Compound	Symmetry	System	Functional	Result
polar orthorhombic HfO2	Pca21, #29	interstitial copper (Cu_i)	r²SCAN	nearest-neighbour Cu–O distance, charge state +3 1.81 angstrom; nearest-neighbour Cu–O distance, charge state +2 1.85 angstrom; nearest-neighbour Cu–O distance, charge state -1 2.01 angstrom
periclase (MgO)	-	interstitial copper (Cu_i)	DD-RSH-CAM	nearest-neighbour Cu–O distance, charge state +2 1.79 angstrom; nearest-neighbour Cu–O distance, charge state +1 1.94 angstrom; nearest-neighbour Cu–O distance, charge state 0 2.01 angstrom; nearest-neighbour Cu–O distance, charge state -1 2.13 angstrom